* atomic F adsorbed on Al-terminated D023-ZrAl3(110): rev-vdW-DF2 shortest bond from adsorbate F to surface Al 1.90 Å